Calculated properties

crystal, space group, case, theory, electron work function [eV]
Co₂LaRu, "R3m, rhombohedral", "(112̄0) surface plane, 4.1 Å slab", AM05, 3.4
AgBaMg, "P4/nmm, tetragonal", "(1 0 0) surface plane, 11.7 Å slab", r2SCAN+SOC, 2.8